* IrTiGe (space group No. 62): GGA-PBEsol DOS within ~0.4 eV of E_F 0.676 states/eV per atom